Calculated properties

simple cubic Bi
functional: RPBE+D3
density of electronic states g(E) within roughly 0.2 eV on either side of the Fermi level: 0.566 states/eV per atom
average Fermi velocity: 16.67 10⁵ m/s
Voigt–Reuss–Hill shear modulus: 18.97 GPa
E_Hill: 50.48 GPa
C11: 130.9 GPa
C12: 8.98 GPa
expt.: Bi (R-3m): shear modulus = 12.2 GPa (polycrystal, 298 K), Young's modulus = 32 GPa (in tension)

TiNbC2 [R-3m]
functional: PBEsol
density of electronic states g(E) within roughly 0.2 eV on either side of the Fermi level: 0.314 states/eV per atom
average Fermi velocity: 6.216 10⁵ m/s